Computed values

Formula  Symmetry  Theory  Remark  Result
α-GaPO4  P3121  DFT (LDA)  -  mean electron mass 0.52 m_e
CrSbO4  Cmcm  DFT-PBE  not the ground state  net moment 0.50 μB/atom
AlCd2Cu  Pm  MACE-MPA-0 (machine-learned potential)  -  volume 18.6 Å³/atom
InCsS3  P21/c  PET-OMat-S+D3(BJ) (machine-learned potential)  -  volume 31.8 Å³/atom